First-principles data

The etch step (*O)3Si(SH) + HF(g) → (*O)3SiF + H2S(g) (HF replacing SH) on α-cristobalite SiO2(101) with 4.9 single silanols per nm² (1.63 nm² cell) was studied in HSE06-D3(BJ)//r2SCAN+rVV10, where its calculated gap of the thin slab with its surface states (before the step) equals 6.45 eV, its highest occupied level of the slab (before the step, relative to vacuum) equals -7.90 eV, its lowest unoccupied level of the slab (before the step, relative to vacuum) equals -1.45 eV, its calculated gap of the thin slab with its surface states (at the transition state) equals 7.19 eV, its calculated gap of the thin slab with its surface states (after the step, with any gaseous product gone) equals 7.64 eV and its highest occupied level of the slab (after the step, with any gaseous product gone, relative to vacuum) equals -9.11 eV.
Within r2SCAN+rVV10, the reaction Si-H* + SiH3(NSi2H6) → Si-NSi2H6* + SiH4 (ligand's swap with surface hydrogen) on dimerized silicon (100)-(2×1) with one Si–H bond per dimer atom (calculated in a cell of 1.18 square nanometers) (remark: its k-points omit Γ, so the gap may be too wide; the saddle covers only part of the step) is found to have a calculated gap of the thin slab with its surface states (at the transition state) of 1.56 eV.